tetragonal Tl4PbTe3 (space group I4/mcm) by HSE06 with spin-orbit coupling where it matters, averaged at 300 K, over all directions → average effective mass of holes with the HSE06 hybrid functional 0.21 m₀
triclinic Gd3CuO6 (space group P-1) by r²SCANh → E_g (r2SCANh) 1.77 eV, r²SCANh direct–fundamental gap difference 0.34 eV
tetragonal AgCu2AsS4 (space group I-42m) by HSE06 → volume 19.8 A^3/atom
tetragonal CaRu2B2O (space group I4/mmm) by r2SCAN → theoretical electronic band gap 0.00 eV
ilmenite-type zinc metastannate by derived from a search for surface states (r²SCAN) → semilocal E_g(surface)/E_g(bulk) 99 %
(100)-oriented B1 calcium oxide surface by r2SCAN → E_surf 0.79 J m-2; vs lab value: CaO (Fm-3m): mean surface energy 1.31 J/m² (296 K, total surface energy, heat of solution)
monoclinic Mg2Ge3O8 (space group C2/m) by r²SCAN+rVV10 → E_form -2.25 eV/atom
hexagonal La3BeScS7 (space group P63) by a calculation of effective masses (r²SCAN on HSE06's structure, without spin-orbit coupling) (remark: or more) → maximum directional electron effective mass 50 m₀
Zr8C2O (space group C2/m), (110) surface by r²SCAN+rVV10 → E_surf 2.08 J m-2
NaCdVO4 (space group Cmcm) by HSE06 → theoretical electronic band gap 4.70 eV
orthorhombic ferric titanate (space group Cmcm) by r2SCAN → magnetic moment 0.00 μB per atom
cubic Hg2Ir2O7 (space group Fd-3m) by r2SCAN (remark: the magnetic order is undecided) → magnetic moment 0.11 μB per atom
(021)-oriented orthorhombic Dy3Co3Zn surface (space group Cmcm) by r2SCAN (remark: on (021), with the saddle 0.38 eV below the gas) → r2SCAN E_act for surface dissociation of NH3 (gas-phase initial state) 0.00 eV
tetragonal Co6AlSi (space group P4/mmm), dilute Ge dopant by r2SCAN → ΔH_sol(Ge) -0.32 eV, enthalpy of solution of Ge at saturation -0.11 eV, lattice volume change per dissolved germanium atom 0.5 Å3
Ca4Ti4O11 (space group P1) by r²SCAN+rVV10 → mass per unit volume 3.92 g/cm3, decomposition energy (negative if stable) 59 meV/atom, atomization energy per atom 6.51 eV/atom, Fermi-level density of states 0.23 per eV per atom
triclinic V5W3O20 (space group P1) by r²SCAN+U → mass per unit volume 5.27 g/cm3, decomposition energy (negative if stable) 26 meV/atom; vs lab value: V5W3O20 (monoclinic, R-Nb2O5 type, C2/m): density 5.18 g/cm³ (directly measured density)
triclinic Pb7Ni8InI8O48 (space group P1) by r2SCAN → theoretical electronic band gap 0.38 eV
orthorhombic perovskite calcium titanate, interstitial zinc (Zn_{i}) by a hydrogen-like model (on r²SCAN's band mass) (remark: a hydrogen-like estimate) → donor transition level below the conduction band minimum 0.00 eV, energy separation between the deepest defect level and the nearest band edge 0.00 eV
rhombohedral Ti4CH3 (space group R-3m) by r2SCAN → shear modulus G 65 GPa, Young's modulus 173 GPa
tetragonal Bi2NiO6 (space group P42/mnm) by HSEsol → theoretical lowest direct bandgap 0.77 eV, mass per unit volume 8.73 g/cm3, decomposition energy (negative if stable) 45 meV/atom
Zr5CuIn3 (space group P-62m) by r2SCAN → shear modulus G 51 GPa, Young's modulus 131 GPa
MgZnO2 (space group I-42d) by r²SCAN+rVV10 → E_form -2.27 eV/atom
tetragonal Hf3GeO8 (space group I-42m) by r2SCAN (remark: without LO-TO splitting) → top zone-centre optical mode 771 1/cm
rhombohedral magnesium indium selenide (space group R-3m) by r²SCAN+rVV10 → volume 27.1 A^3/atom
triclinic SrSc7Cr8Te8O48 (space group P-1) by r²SCAN+U → mass per unit volume 5.26 g/cm3, decomposition energy (negative if stable) 42 meV/atom, Fermi-level density of states 0.17 per eV per atom
monoclinic Tb2Ir2In (space group C2/c) by r2SCAN (remark: 4f moments left out) → magnetic moment 0.00 μB per atom
La2O2Se (space group P-3m1) by r²SCAN+rVV10 → theoretical electronic band gap 2.72 eV
rock-salt magnesium selenide by r²SCAN+rVV10 → shear modulus G 48 GPa, Young's modulus 116 GPa
cubic Ba2AuBi (space group Fm-3m) by r2SCAN → mass per unit volume 7.76 g/cm3, decomposition energy (negative if stable) 26 meV/atom, atomization energy per atom 3.48 eV/atom
hexagonal zirconium nitride (space group P63/mmc) by r2SCAN → E_form -1.95 eV/atom; vs lab value: ZrN (B1, Fm-3m): formation enthalpy -368.4 kJ/mol
hexagonal La3CuGeSe7 (space group P63) by TASK → theoretical E_g,dir^TASK − E_g,fund^TASK 0.03 eV
orthorhombic BaDy2MnO5 (space group Pnma), element: Mn by PBEsol+U+V (U and V by linear response) (remark: 4f moments left out) → largest atomic magnetic moment from PBEsol+U+V 3.99 Bohr magnetons